According to r2SCAN+U, with Sm³⁺ and U = 5 eV, fergusonite samarium orthoniobate (U: 5, valence: 3) has a position of the highest filled 4f level by r2SCAN+U of -2.6 eV and a position of the lowest empty 4f level by r2SCAN+U of 3.4 eV. According to r2SCAN+U, with Gd³⁺ and U = 5 eV, GdBiO3 (R-3) (U: 5, valence: 3) has a position of the highest filled 4f level by r2SCAN+U of -5.5 eV and a position of the lowest empty 4f level by r2SCAN+U of 6.4 eV.